Computed values

crystal  space group  system  theory  result
Cu2MgPtO4  P2/m  -  r²SCAN+U  shear modulus of elasticity 47 GPa; E-modulus 128 GPa
LaPbNaTe3  Imm2  temperature: 600, bands: hse06, carriers: holes, doping: 19  strained cells' stresses (r²SCAN+rVV10)  longitudinal modulus CL as entered in AMSET 63 GPa
GeSb2Se4  R3m  -  r²SCAN+rVV10  theoretical density 5.78 g/cm³; decomposition energy ΔEd (compound minus competing phases) 45 meV atom⁻¹; cohesive energy per atom 3.15 eV/atom
β-SbBr3  -  -  DFT-HSE06  calculated smallest direct gap 4.10 eV